Simulation summary

BiAgLi2I6 in R3 was studied in PBEsol, where its E_f equals -0.88 eV atom⁻¹.

Within HSE06, NiPtV in P-6m2 is found to have an E_f of -0.38 eV atom⁻¹.